{"compound": "La2RhSi3", "space_group": "P6/mmm, #191", "system": "germanium incorporated on the silicon sublattice, 1 out of 12", "method": "HSE06", "DOS within ~0.4 eV of E_F [states/eV per atom]": 0.352}
{"compound": "LaTaN2O", "space_group": "Pmc21", "system": "(010) surface, 11.3 Å film", "method": "HSE06", "⟨d_NN⟩ [Å]": 2.042, "film thickness measured between the outermost atomic centers [Å]": 10.23, "shortest interatomic distance [Å]": 1.819}
{"compound": "La3Ag4Sn2Ge2", "space_group": "C2/m", "system": "(110) surface, 6.5 Å film", "method": "PBEsol", "DOS within ~0.2 eV of E_F [states/eV per atom]": 0.791}
{"compound": "Na2PdO3", "space_group": "C2/m, #12", "system": "lithium incorporated on the sodium sublattice (site 2 of 3), 1 out of 12", "method": "HSE06", "remark": "doubtful: it includes the strain energy of another functional's geometry", "ΔE_sub [eV]": -1.0}
{"compound": "MgCd2Te3", "space_group": "P3m1, #156", "system": "antimony incorporated on the tellurium sublattice (site 5 of 6), 1 out of 18", "method": "r2SCAN", "remark": "doubtful: the moment doesn't fit the electron count, so bands are partly filled on this k-mesh", "total spin magnetic moment of the cell [μB]": 0.568, "largest atomic spin magnetic moment [μB]": 0.121}
{"compound": "TiCoNiZn", "space_group": "F-43m, #216", "system": "neutral titanium on the cobalt site, calculated in a cell of 32 atoms", "method": "r2SCAN", "remark": "doubtful", "DOS within ~0.4 eV of E_F [states/eV per atom]": 0.404, "spin polarisation in the vicinity of the Fermi level [%]": 42.26, "total spin magnetic moment of the cell [μB]": 9.156, "largest atomic spin magnetic moment [μB]": 1.315}
{"compound": "gadolinium niobate(0 0 1) slab", "space_group": "P2/c, #13", "system": "10.6 Å thick film", "method": "HSE03", "largest atomic spin magnetic moment [μB]": 6.948}
{"compound": "BaYAgSSe2", "space_group": "Cmcm, #63", "system": "neutral yttrium on the silver site, calculated in a cell of 36 atoms", "method": "r2SCAN", "remark": "doubtful: the moment doesn't fit the electron count, so bands are partly filled on this k-mesh", "total spin magnetic moment of the cell [μB]": 1.25, "largest atomic spin magnetic moment [μB]": 0.245}
{"compound": "epsilon-ditungsten carbide(11-20) slab", "system": "10.4 Å thick film", "method": "HSEsol", "theoretical electronic band gap [eV]": 0.0, "experiment": "bulk W2C (hexagonal): band gap = 0 eV (a metal, no gap)"}
{"compound": "Ba2Cu3O4Br2", "space_group": "Fmmm, #69", "system": "antimony incorporated on the copper sublattice (site 1 of 2), 1 out of 9", "method": "SevenNet-l3i5 (machine-learned potential)", "ΔE_sub [eV]": -1.5}
{"compound": "SrIr2Si2", "space_group": "I4/mmm, #139", "method": "HSE06", "DOS within ~0.4 eV of E_F [states/eV per atom]": 0.218}
{"compound": "LiBaP(11-20) slab", "space_group": "P-6m2, #187", "system": "8.7 Å thick film", "method": "WC", "EA [eV]": 1.4}